Calculated properties

According to HSE, tetragonal CuMoFe2Pt4 [P4/mmm, tetragonal] (-0.75% biaxial strain parallel to (001)) has a DOS near E_F (about ±0.2 eV) of 0.376 states/eV per atom, a spin polarisation in the vicinity of the Fermi level of -17.90 %, a largest single-site spin moment (m_max) of 3.530 μB, an E_strain of 2.078 meV atom⁻¹ and a mean in-plane stress σ_∥ (positive = tensile) of -3.131 GPa.